With PBEsol ΔSCF on r2SCAN+rVV10 geometries, we obtain for a C atom (in C8H22HfN3; bonded to 3 H and C; one of 4 alike) of the adsorbed product of the step O-Hf(NEt2)3* + NH3 → O-Hf(NH2)(NEt2)2* + HNEt2 (earlier: Hf(NEt2)4 binds at O-H and loses NEt2 as HNEt2) on hydroxylated α-cristobalite SiO₂(101) (single silanols, 4.9 OH/nm²) (θ = 0.61 nm⁻²) (remark: not checked against measurements; the product may have lower forms) a core-level C 1s binding-energy shift (relative to C bonded to 3 H and C in gaseous Hf(NEt2)4) of -0.08 eV.